- Mg2Cu on 6H-SiC(0001): r2SCAN with HSE06 band edges (remark: this method failed its lab check) Schottky barrier Φ_n 1.29 eV, Schottky barrier Φ_p 1.62 eV
- Ni₂Si/Si (110) stack, with segregated W: r2SCAN with HSE06 band edges (remark: this method failed its lab check) Schottky barrier Φ_n 0.46 eV, Schottky barrier Φ_p 0.66 eV
- Ir(111) on Si-ended La2SiO5(010) (X1 oxyorthosilicate structure): r2SCAN+rVV10 with HSE06 band edges Schottky barrier Φ_n 2.93 eV
- ScSi/Si (001) stack, with segregated Zr: r2SCAN with HSE06 band edges (remark: this method failed its lab check) Schottky barrier Φ_n 0.27 eV, Schottky barrier Φ_p 0.85 eV
- CuAu(101) on Ti-ended PbTiO3(100) (tetragonal perovskite structure): r2SCAN+rVV10 with HSE06 band edges Schottky barrier Φ_n 0.83 eV
- CuS₂/GaN (0001) stack: r2SCAN with HSE06 band edges (remark: this method failed its lab check) Schottky barrier Φ_n 0.66 eV, Schottky barrier Φ_p 2.49 eV
- a-Ti₀.₆P₀.₄O₂.₂–4H-SiC interface: r2SCAN with hybrid band edges (remark: a learned potential made the glass; this method failed a lab check: barrier for electrons) conduction band offset of Ti₀.₆P₀.₄O₂.₂ with respect to 4H-SiC 0.804 eV
- ε-Ni₃N (101̄1) on cubic AlSb (110): r2SCAN+rVV10 with HSE06 band edges (remark: this method failed a lab check: a barrier's change between two metals on one substrate) Schottky barrier Φ_n 0.82 eV, Schottky barrier Φ_p 0.73 eV